Calculated properties

Calculations on orthorhombic Sc2Se2Te in Immm (ε_biax = -0.5% in the (001) plane) with SCAN+rVV10 yield a calculated bandgap energy of 0.92 eV.